Simulation summary

crystal; symmetry; case; theory; remark; result
an adlayer of CH3C on Al-terminated Al3Ta(110); -; 1.4 nm² cell; RPBE//rev-vdW-DF2; "not checked against measurements; the surface itself rearranges; at best metastable in rev-vdW-DF2; lies above a mixture of thinner and denser layers in rev-vdW-DF2"; E_form per adsorbate (mean, 9.3 nm⁻², reference states CH₄(g), H₂(g)) 3.54 eV
amorphous InGaZnO₄ (a-InGaZnO₄); -; "Ga atom (bonded to 5 O; 3.92 Å from the defect) at an O vacancy (charge +2; the missing O was bonded to 2 In and 1 Ga; nearest metals In at 2.3 Å, Ga at 2.9 Å, In at 3.0 Å, Ga at 3.7 Å and Ga at 3.8 Å)"; HSE06 on r²SCAN geometries; "such values missed their lab check; a learned potential made the glass"; ⁷¹Ga quadrupolar coupling constant C_Q 18.7 MHz
the gas-phase reaction ZnCl(NMe2) → ZnHCl + MeN=CH2; -; -; CCSD(T)//PBE0-D3(BJ); not checked against measurements; enthalpy of activation at 298 K (one step) 176.4 kJ mol⁻¹
individual aluminum atom adsorbed on Si(111) whose outermost atoms are each terminated by one chlorine atom; -; -; transition-state theory on r²SCAN+rVV10; "this method missed its lab check on barriers; may depend on the cell and k-mesh; only a scale, as the barrier is under 3 kT"; Γ_hop per path in the easiest direction at 400 °C 2.3e+11 s⁻¹
N-doped Cu(100) (one substitutional dopant, site 3.6 Å below the surface); -; optimized geometry has N off its nominal site; BEEF-vdW on rescaled rev-vdW-DF2 geometries; the same calculation in rev-vdW-DF2 missed its lab check on pure metals; "formation energy of substitutional N at the Cu site relative to NH₃(g) − 3/2 H₂(g) and Cu(s) 3.58 eV; impurity segregation energy, E(this site) − E(same site type 5.4 Å deep) 0.00 eV"
gas-phase reaction PtO2 → PtO + O; -; -; r²SCAN+rVV10//PBE0-D3(BJ); not checked against measurements; molar enthalpy of reaction at 298 K 480.5 kJ mol⁻¹
a-Si₃N₄ surface bearing 4.3 NH₂ groups and 4.3 NH groups per nm²; -; "reaction N-H* + MoCl5 → N-MoCl4* + HCl at a full inhibitor layer of pinacolborane (bound by HBpin + H* → BC6H12O2* + H2; 1.7 per nm²), 1.16 nm² periodic slab, gas held at 10 Pa"; transition-state theory on optB88-vdW//r²SCAN+rVV10; "not checked against measurements; its edge-sharing tetrahedra may be unusually reactive; one patch of a glass that a learned potential made; the slab has a lower form; with estimated vibrations"; "activation energy of the reaction from the adsorbed state, from the local Arrhenius slope at 400 °C 0.87 eV; log k (base 10, k in s⁻¹) for the surface reaction from the adsorbed state at 400 °C 5.1; log10 of the reaction probability per surface collision at 400 °C -4.3"
hexagonal palladium silicide; -; monocrystalline, zero surface specularity, mean over crystallographic orientations; RPBE + a Boltzmann size-effect model; "not checked against measurements; its bulk resistivity comes from a calculation that missed its lab check; the phonons aren't converged"; "ρ_film (5 nm, 295 K) 43.5 micro-ohm cm; ρ_film (10 nm, 295 K) 34.1 micro-ohm cm; ρ_film (20 nm, 295 K) 29.3 micro-ohm cm; ρ_film (50 nm, 295 K) 26.5 micro-ohm cm"
a-SiO₂ with free OH at 1.4 per nm²; -; reaction Si* + ZrCl4(g) → [1 Zr in Si's place]* + SiCl4(g) at a top Si atom (originally bonded to 4 O), 1.45 nm^2 surface supercell; HSE06-D3(BJ)//r²SCAN+rVV10; "not checked against measurements; one patch of a glass that a learned potential made; the site is in a strained three-membered ring; the surface is metastable, as it has a lower form"; reaction energy of the conversion 0.75 eV
the gas-phase reaction CH3C(O)OH + cyclo[OSiH2OSiH2OSiH2] → CH3C(O)OSiH2OSiH2OSiH2OH; -; "second reactant: a molecular model of a siloxane ring of three Si; surface modeled: silica"; transition-state theory with Eckart tunneling on PBE0-D3(BJ)//ωB97X-D3(BJ); not checked against measurements; "log10(k_∞/cm³ molecule⁻¹ s⁻¹) at 100 °C -21.8; log10(k_∞/cm³ molecule⁻¹ s⁻¹) at 200 °C -20.4; log10(k_∞/cm³ molecule⁻¹ s⁻¹) at 300 °C -19.4; log10(k_∞/cm³ molecule⁻¹ s⁻¹) at 400 °C -18.7"
wurtzite Al0.67Sc0.33N with B on 16.7% of the cation sites; -; (0001) film at 0% biaxial strain, one quasi-random Al24Sc16B8N48 cell, single domain; LDA; not checked against measurements; "elastic stiffness constant C11 291 GPa; elastic stiffness constant C12 159 GPa; elastic stiffness constant C13 134 GPa; elastic stiffness constant C33 187 GPa; elastic stiffness constant C44 97 GPa"
H-transfer step from adsorbed SiH₂ to the Rh(111) surface, SiH₂* → SiH* + H*; -; -; harmonic transition-state theory on rev-vdW-DF2; "this method missed its lab check on barriers; a bond is so stretched that an adsorbate may be little more than its pieces; further bonds break past the saddle"; "log10 of the forward rate coefficient in s⁻¹ at 200 °C 12.9; log10 of the forward rate coefficient in s⁻¹ at 300 °C 12.9; log10 of the forward rate coefficient in s⁻¹ at 400 °C 12.9"
bare Ru(0001); -; "reaction [CHO2]* + HfCp(NMe2)3 → NMe2* + [CHO2]Hf(C5H5)(NMe2)2* (HfCp(NMe2)3 = (cyclopentadienyl)tris(dimethylamido)hafnium) at a full inhibitor layer of HCOOH (bound by HCOOH → CHO2* + ½ H2; 7.6 per nm²), 1.57 nm² cell, gas at 10 Pa"; transition-state theory on rev-vdW-DF2//r²SCAN+rVV10; "not checked against measurements; a surface atom is drawn up, over an unknown barrier; from a constrained structure, not a true saddle; its electronic state is in doubt; the final products' energy is unknown; with estimated vibrations"; "log10 of the net rate per site in s⁻¹ at 150 °C, ignoring competing reactions -47.9; log10 of the net rate per site in s⁻¹ at 250 °C, ignoring competing reactions -40.1; log10 of the net rate per site in s⁻¹ at 350 °C, ignoring competing reactions -34.7"
EI fragmentation pathway CoF + e⁻ → Co⁺ + F + 2e⁻ (gas phase); -; -; PBE0-D3(BJ)//ωB97X-D3(BJ); "not checked against measurements; a ground state's spin is unsure"; thermodynamic threshold energy at 0 K 12.15 eV
hydrogenated amorphous silicon carbide (SiC:H) with 42% H (modelled as Si40C44H60); -; reaction Si-CH3 + H2 → Si-H + CH4 of one molecule with one Si-CH3 bond, at one 1.88 Å bond picked for a low transition state and for a low product, with the attacked Si bonded to 2 C and 2 Si, and the leaving C to 3 H and 1 Si at angles of 108°, 109° and 114° to the bond; rev-vdW-DF2 on r²SCAN+rVV10 geometries; "not checked against measurements; the glass is a bond-switching model"; encounter complex energy relative to the infinitely separated molecule and glass 0.54 eV
Al₀.₂₅Ga₀.₇₅N(0001) with an overlayer of Al₂O₃; -; "O atom (bonded to 2 Al at 1.69 to 1.73 Å with an angle of 120°; 3.4 Å from the defect's centre; 4.9 Å into the amorphous Al2O3 from the interface at the Ga face (0001) of Al0.25Ga0.75N) at an O vacancy (charge 0; 3.9 Å into the amorphous Al2O3 from the interface at the N face (000-1) of Al0.25Ga0.75N) in a stack"; PBEsol ΔSCF on HSE06 geometries; "atoms' shifts narrowly missed their lab check; one small model of the interface; the glass has partly ordered"; "ΔBE (O 1s, same atom, with defect minus without) -0.03 eV; O 1s initial-state shift referenced to the same atom without the defect 0.03 eV; ΔE_B^final(O 1s), screening term only, vs. the same atom without the defect -0.06 eV"
one antimony atom on an unsupported 1T-phase SnS₂ monolayer with one sulfur vacancy on the upper side; -; at the highest point of the minimum-energy path through the sheet; r²SCAN+rVV10; -; energy cost of deforming the sheet 2.61 eV
L12 scandium trialuminide; -; Cu substitutional on Sc (Cu_{Sc}); RPBE; not checked against measurements; "relaxation volume ΔV_rel -3.3 Å^3; minimum dE_f/dε over defect orientations for biaxial tensile strain in the (001) plane 22 meV/%; max. slope of formation energy vs. (001) in-plane biaxial tensile strain across orientational variants of the defect 37 meV/%; rate of change of the formation energy with uniaxial-stress tensile strain along [100], lowest value over orientations 3 meV/%; maximum ∂E_form/∂ε over orientations, uniaxial tension along [100] with lateral relaxation 15 meV/%"
Hf(OtBu)4 adsorbed on bare β-Mo2N(001); -; coverage 0.69 per nm², intact; r²SCAN+rVV10; the surface is metastable, as it has a lower form; "shortest O-Mo bond length between adsorbate and surface 2.19 Å; largest Δr(Hf–O) upon adsorption 0.178 Å; largest Δr(C–O) upon adsorption 0.021 Å; largest Δr(C–H) upon adsorption 0.018 Å"
the gas-phase dissociative ionization e⁻ + Me2NNH2 → CH3NNH2 + CH3⁺ + 2 e⁻; -; parent molecule: 1,1-dimethylhydrazine; ωB97M-V//ωB97X-D3(BJ); -; thermodynamic threshold energy at 0 K 12.42 eV
Cl + Lu system (two neutral atoms in free space); -; spin-polarized (unrestricted), lowest state found; scalar-relativistic r²SCAN; spin-contaminated, so the true ground state's may differ; "difference between the numbers of majority- and minority-spin electrons at 1 Å 0.00; difference between the numbers of majority- and minority-spin electrons at 1.1 Å 2"
a-InGaZnO (In:Ga:Zn = 3:1:2); -; "O atom (bonded to 3 In and 1 Ga; 3.64 Å from the defect) at an O vacancy (charge 0; the missing O was bonded to 2 In and 1 Ga; nearest metals In at 1.5 Å, In at 1.6 Å, Ga at 2.9 Å, Ga at 3.1 Å and In at 3.4 Å)"; LAK on r²SCAN geometries; "such values missed their lab check; a learned potential made the glass; it may ionize in a larger cell; includes a lasting rearrangement of the glass"; C_Q (e²qQ/h) of ¹⁷O 2.31 MHz
monoclinic HfO₂(1̄11) hydroxylated to 2.3 bridged and 2.3 terminal OH groups/nm²; -; "O atom (bonded to H and P; donating an H bond to O; O-P 1.55 Å) of intact adsorbed BuPO3H2, at a coverage of 0.76/nm²"; HSE06 ΔSCF on r²SCAN+rVV10 geometries; "not checked against measurements; at best metastable, as a reacted form is lower"; core-level O 1s binding-energy shift (relative to O bonded to H and P in gaseous BuPO3H2) -2.09 eV
aqueous [Cu(C₆H₅O₇)(H₂O)]²⁻ ion; -; "roughly tetrahedral, singlet, ligand bound by 1 alcohol OH and 2 carboxyl O, protonated at coordinated alcohol O; ligand, in any protonation state: citrate"; B3LYP-D4/C-PCM with no outer waters; -; maximum harmonic vibrational wavenumber 3824 1/cm
reaction MoH(Cp)* → MoH* + (Cp)* on Mo(111); -; -; rev-vdW-DF2; this method puts whole depositions too far uphill; reaction energy for separately adsorbed reactants and products 0.30 eV
aluminum nitride; P6₃mc; O substituting for N at the I1 intrinsic stacking fault on (0001), q = +1; PBEsol on r²SCAN geometries; not checked against measurements; "dopant segregation energy at the site closest to the fault plane, taken from the side of the polar fault with the lower dopant energy, negative values meaning segregation is favored 0.208 eV; dopant segregation energy at the most favorable site near the fault, taken from the side of the polar fault with the lower dopant energy, negative values meaning segregation is favored 0.009 eV"
a-InGaZnO (In:Ga:Zn = 3:2:1); -; "O atom (bonded to 3 In and 1 Ga; 3.80 Å from the defect) at interstitial H (charge -1; as a hydroxyl; nearest metals Ga at 2.3 Å, Zn at 2.5 Å, Ga at 2.6 Å, In at 2.8 Å and In at 2.8 Å)"; LAK on r²SCAN geometries; "such values missed their lab check; a learned potential made the glass; metals trap two of the electrons, and in HSE06 such forms are almost never as stable as charge +1; includes a lasting rearrangement of the glass"; C_Q (e²qQ/h) of ¹⁷O 2.08 MHz
monoclinic (P21/c) HfO2 with Ba on 6.25% of the cation sites and compensating vacancies on 3.12% of the O sites; -; clamped to the polar phase's (001) plane at +2% biaxial strain, in its own lowest orientation, one quasi-random Hf30Ba2O62 cell; r²SCAN+rVV10; "not checked against measurements; the monoclinic phase is strongly distorted"; "mean strain-clamped static permittivity, electronic plus ionic 18.6; ε_zz(0) at fixed strain, z along the film normal, long and twofold axes perpendicular to z 21.6; mean optical dielectric constant 4.51; lowest principal static dielectric constant at constant strain 15.6; intermediate principal value of the clamped static dielectric tensor 18.5; largest eigenvalue of the static dielectric tensor at fixed strain 21.9"
amorphous In-Ga-Zn oxide (In:Ga:Zn = 1:1:2); -; "O atom (bonded to 1 In, 1 Ga and 1 Zn; 2.82 Å from the defect) at an O vacancy (charge 0; the missing O was bonded to 2 In and 2 Zn; nearest metals Zn at 1.7 Å, In at 1.7 Å, In at 2.3 Å, Zn at 3.0 Å and Ga at 3.5 Å)"; LAK on r²SCAN geometries; "such values missed their lab check; a learned potential made the glass; the structure isn't a minimum in HSE06"; C_Q (e²qQ/h) of ¹⁷O 4.05 MHz
4H-silicon carbide; -; Si–vacancy complex (Si_{C}–V_{C}), 4H polytype, charge +2, C1 symmetry, local vibrational mode: the 2nd highest of 2, in a phonon gap; PBEsol at r²SCAN's lattice; its lab check passed, but had no case like this; vibrational frequency in the harmonic approximation 625 1/cm
otherwise H-covered Ge(110); -; "reaction SiH2Cl* → SiH* + HCl(g) (elimination from an adsorbed fragment; the group's Cl leaves with one of its own H atoms) at two bonded surface atoms (Ge-SiH2Cl and Ge-H), 1.36 nm² cell"; r²SCAN+rVV10; not checked against measurements; "reaction energy with products at infinite separation 2.82 eV; reaction energy to the adsorbed products, before desorption 2.51 eV; E_des of the gaseous product 0.31 eV"
aqueous Si(SiH₃)₃–F + H₃O⁺ acid hydrolysis reaction (Si–F cleavage, cluster model of Si following a halogen etch); -; 1 further explicit water, etchant at 1 mol/L, direct path with no adduct; ωB97M-V/SMD//B3LYP-D4; "this method missed its lab check; with so few waters the separated reactants lie too high, so the etchant seems too reactive"; "ΔG_RC relative to isolated reactants (T = 25 °C) 33.8 kJ mol⁻¹; G(product complex) − G(separated reactants) at 25 °C 77.6 kJ mol⁻¹"